Simulation summary

Within DFT (r2SCAN), GaGe2Te (space group R3m) (temperature: 300, doping: 20) is found to have an electron m*_cond at n = 10²⁰ cm⁻³ and 300 K of 0.21 m_0, a Fermi surface complexity factor at 300 K for an electron concentration of 10²⁰ cm⁻³ of 3.9, a (S²σ)_max for electron doping along the highest-PF axis (CRTA, τ = 10 fs, T = 300 K) of 5.9 μW/(cm K²), a hole conductivity effective mass m*c (p = 10²⁰ cm⁻³, T = 300 K) of 0.36 m_0, a p-type Nv*K* at 300 K and a carrier density of 10²⁰ cm⁻³ of 1.0 and a maximum p-type power factor along the best axis at 300 K (τ = 10 fs) of 6.7 μW/(cm K²).
Within r2SCAN with spin-orbit coupling, AgCdGaTe3 (space group Cm) (temperature: 300, doping: 20) is found to have an electron m*_cond at n = 10²⁰ cm⁻³ and 300 K of 0.26 m_0, a maximum n-type power factor at 300 K (τ = 10 fs) of 3.7 μW/(cm K²), a (S²σ)_max for electron doping along the highest-PF axis (CRTA, τ = 10 fs, T = 300 K) of 9.7 μW/(cm K²), a hole conductivity effective mass m*c (p = 10²⁰ cm⁻³, T = 300 K) of 0.44 m_0, a maximum p-type power factor at 300 K (τ = 10 fs) of 7.0 μW/(cm K²) and a maximum p-type power factor along the best axis at 300 K (τ = 10 fs) of 16.6 μW/(cm K²).
Within DFT (r2SCAN), Bi2Sb2Te3 (space group R-3m) (temperature: 300, doping: 20) is found to have an electron m*_cond at n = 10²⁰ cm⁻³ and 300 K of 0.14 m_0, a Fermi surface complexity factor at 300 K for an electron concentration of 10²⁰ cm⁻³ of 19.5, a (S²σ)_max for electron doping along the highest-PF axis (CRTA, τ = 10 fs, T = 300 K) of 34.9 μW/(cm K²), a hole conductivity effective mass m*c (p = 10²⁰ cm⁻³, T = 300 K) of 0.16 m_0, a p-type Nv*K* at 300 K and a carrier density of 10²⁰ cm⁻³ of 7.7 and a maximum p-type power factor along the best axis at 300 K (τ = 10 fs) of 12.7 μW/(cm K²).
Within DFT (r2SCAN), TlGaAs2 (space group Pmc21) (temperature: 300, doping: 20) is found to have an electron m*_cond at n = 10²⁰ cm⁻³ and 300 K of 0.16 m_0, a Fermi surface complexity factor at 300 K for an electron concentration of 10²⁰ cm⁻³ of 3.0, a (S²σ)_max for electron doping along the highest-PF axis (CRTA, τ = 10 fs, T = 300 K) of 1.5 μW/(cm K²), a hole conductivity effective mass m*c (p = 10²⁰ cm⁻³, T = 300 K) of 0.53 m_0, a p-type Nv*K* at 300 K and a carrier density of 10²⁰ cm⁻³ of 0.8 and a maximum p-type power factor along the best axis at 300 K (τ = 10 fs) of 5.4 μW/(cm K²).